Calculated properties

Compound  Symmetry  System  Theory  Remark  Result
interstitially dissolved O at the 61.9° Σ17 asymmetric boundary between (1 -5 5) and (-7 -1 1) grain faces in bcc Mo  -  60 sites prescreened with a machine-learned potential, this one at rank 26 from the most stable, 0.71 solute atoms per square nanometre  PBEsol + Landauer transport  the same calculation in r2SCAN missed its lab check on pure metals' clean boundaries  solute contribution to the specific grain boundary resistance 0.071 fΩ m²; AR 0.970 fΩ m²; mean reflection coefficient for electrons arriving from the (1 -5 5) grain 53.5 %; mean reflection coefficient for electrons arriving from the (-7 -1 1) grain 55.8 %; Landauer–Büttiker conductance per unit area 0.5636 ×10¹⁵ S/m²
orthorhombic Rh1 Si1  Pnma, #62  Pt replacing Si  RPBE  not checked against measurements  ΔEf relative to the most stable Pt site (Rh-rich limit set by E_f = 0 for a native defect) 0.00 eV; ΔEf relative to the most stable Pt site (Si-rich limit set by E_f = 0 for a native defect) 5.26 eV; formation energy relative to the most stable Pt site, at the midpoint of the chemical potential range 2.42 eV
gas-phase dissociation GeMe3(SiCl3)⁺ → GeMe2(SiCl3)⁺ + CH3  -  -  ωB97M-V//ωB97X-D3(BJ)  not checked against measurements  energy of dissociation at 0 K 1.38 eV
gas-phase dissociation MoCp2H2 → MoCp2H + H  -  -  r2SCAN-D4//ωB97X-D3(BJ)  not checked against measurements  bond dissociation energy (BDE) at 0 K 2.77 eV
interstitial hydrogen in amorphous gallium zinc oxide (Ga:Zn = 1:1)  -  independent structural model 6 with 162 atoms  r2SCAN + transition-state theory  a learned potential made the glass; the activation energy is too high, to judge by measurements  base-10 logarithm of the defect diffusivity in cm²/s at 100 °C, Fermi energy at the conduction band edge, with trapping at charge -1 -17.0; base-10 logarithm of the defect diffusivity in cm²/s at 200 °C, Fermi energy at the conduction band edge, with trapping at charge -1 -13.8; base-10 logarithm of the defect diffusivity in cm²/s at 300 °C, Fermi energy at the conduction band edge, with trapping at charge -1 -11.8; base-10 logarithm of the defect diffusivity in cm²/s at 400 °C, Fermi energy at the conduction band edge, with trapping at charge -1 -10.3
cross-layer P_SV_S complex in suspended monolayer 2H-MoS2  -  -  dielectric-dependent range-separated hybrid r2SCAN  such values missed their lab check  donor level (+/0) above Ev 0.46 eV; donor level (+/0) below Ec 2.29 eV; CTL (+1/0) w.r.t. vacuum -6.20 eV; acceptor level (0/−) above Ev 1.42 eV; acceptor level (0/−) below Ec 1.33 eV; CTL (0/-1) w.r.t. vacuum -5.24 eV
amorphous Si3N4 with 4.3 NH2 and 4.3 NH per 100 Å² of surface  -  reaction N-H* + MoCl5 → N-MoCl4* + HCl at a full inhibitor layer of octylphosphonic acid (bound by OctPO3H2 + NH2* → PC8H18O3* + NH3; 4.3 per nm²), 1.16 nm² periodic slab, gas held at 10 Pa  transition-state theory on r2SCAN+rVV10  not checked against measurements; from a constrained structure, not a true saddle; its edge-sharing tetrahedra may be unusually reactive; one patch of a glass that a learned potential made; other bonds change too; the slab has a lower form; with estimated vibrations  lg(A/s⁻¹) for the forward reaction of the adsorbed reactant, T = 400 °C 10.7; common logarithm of the forward reaction rate coefficient (per second, from the adsorbed state) at 400 °C -23.7
alpha-quartz SiO2  P3221  Re on Si's site, net spin 4 μB at charge -1 and 3 μB at charge -2, in a metastable form at charge -2  DD-r2SCAN  the spin is unsure  double acceptor level (−/2−) above Ev 9.39 eV; double acceptor level (−/2−) below Ec 1.20 eV